First-principles data

r2SCAN shifted to the HSE06 gap run on Rb2Na3IO6 (space group C2/m, #12) finished: refractive index at 589 nm (along b) = 1.71, refractive index at 589 nm (at 4° from a) = 1.71, refractive index at 589 nm (nearly perpendicular to the ab plane) = 1.72
r2SCAN+rVV10 shifted to the HSE06 gap run on C12H18N2O2 (space group P2_1/c, #14) finished: refractive index at 589 nm (at 39° from a) = 1.61, refractive index at 589 nm (at 31° from c) = 1.69, refractive index at 589 nm (along b) = 1.79
r2SCAN+U shifted to the HSE06 gap run on GaV2O6 (space group Cm) finished: refractive index at 589 nm (along b) = 2.14, refractive index at 589 nm (at 12° from a) = 2.24, refractive index at 589 nm (at 17° from c) = 2.34
r2SCAN shifted to the HSE06 gap run on β-rhodium(III) oxide finished: refractive index at 589 nm (along a) = 3.68, refractive index at 589 nm (along b) = 3.78, refractive index at 589 nm (along c) = 3.53
r2SCAN shifted to the HSE06 gap run on Rb3Ru2O6 (space group R3, #146) finished: refractive index at 589 nm (across c) = 2.05, refractive index at 589 nm (along c) = 0.01
r2SCAN+rVV10 shifted to the HSE06 gap run on SrGeI4 (space group C2/m) finished: refractive index at 589 nm (nearly perpendicular to the bc plane) = 2.39, refractive index at 589 nm (at 7° from c) = 2.43, refractive index at 589 nm (along b) = 2.51
r2SCAN shifted to the HSE06 gap run on AgAsS (space group Pnma) finished: refractive index at 589 nm (along a) = 3.34, refractive index at 589 nm (along b) = 3.00, refractive index at 589 nm (along c) = 3.24
r2SCAN+U+rVV10 shifted to the HSE06 gap run on PbCoBr4 (space group Cmcm, #63) finished: refractive index at 589 nm (along a) = 2.07, refractive index at 589 nm (along b) = 2.14, refractive index at 589 nm (along c) = 2.17
r2SCAN+rVV10 shifted to the HSE06 gap run on Cs2PuI5Cl (space group I4mm, #107) finished: refractive index at 589 nm (across c) = 1.80, refractive index at 589 nm (along c) = 1.58
r2SCAN shifted to the HSE06 gap run on SrHf7O15 (space group P1, #1) finished: refractive index at 589 nm (at 40° from b) = 2.05, refractive index at 589 nm (at 24° from a) = 2.07, refractive index at 589 nm (at 36° from c) = 2.10
r2SCAN+rVV10 shifted to the HSE06 gap run on CeSbBr6 (space group C2/m) finished: refractive index at 589 nm (along b) = 1.99, refractive index at 589 nm (at 52° from a) = 2.07, refractive index at 589 nm (at 35° from c) = 2.10
r2SCAN+rVV10 shifted to the HSE06 gap run on Cs2CaCdI6 (space group P-3m1, #164) finished: refractive index at 589 nm (across c) = 2.03, refractive index at 589 nm (along c) = 2.00